Calculated properties

C4H11NO3S in P21/c | HSE | calculated bandgap energy 7.51 eV
F1 O3 Ti1 Y1 in C2/m | r²SCAN | B/G ratio 2.17 | P-wave velocity V_P 6.00 km/s | shear sound velocity 3.20 km/s | Debye velocity 3.58 km/s | T_Debye 447 K | theoretical minimum κ_L 1.2 W m⁻¹ K⁻¹
Ba3BiRuIrO9 in Cc, 99Ru Mössbauer spectrum | r²SCAN | Ru IS vs. Ru metal 0.00 mm/s | eQV_zz(Ru) 0.16 mm/s | Ru-site V_zz 2.08 ×10²¹ V/m²
Al1 Au1 Fe2 in I4/mmm | r²SCAN | bulk modulus B_0 154 GPa